Simulation summary

Q: What does RPBE give for the C54 TiSi₂(001)/N-terminated TiN(111) coincidence interface containing interstitial F (one solute in every 1.38 nm², 7:19 surface cells coincident, 4.2° twist, TiN lattice strained by -3.1% and -3.6%, axes ordered from a (shortest) to c (longest)) (remark: the same calculation in r2SCAN missed its lab check; an idealized interface, with no sites tried inside the TiN; on the faces it's nearly two separate defects; the fracture surfaces are metastable; may depend strongly on the coverage; the host has moments that may be an artifact; the conductor would break within itself first)?
A: The Rice-Wang change in the work of separation per solute atom (negative if embrittling) (solute on the TiN fracture surface) is -1.38 eV.

Q: What does RPBE give for Cu replacing Al at the coincidence heterointerface of RuAl(110) and the Si-terminated (111) face of 3C-SiC (interfacial solute density of one atom per 1.64 nm², 13:20 surface cells in coincidence at 16.1°, SiC side strained by 0.8% and -1.3%) (remark: the same calculation in r2SCAN missed its lab check; an idealized interface, with no sites tried inside the SiC; includes a transfer of charge that parted faces wouldn't have)?
A: The Rice-Wang change in the work of separation per solute atom (negative if embrittling) (solute on the SiC fracture surface) is 1.68 eV.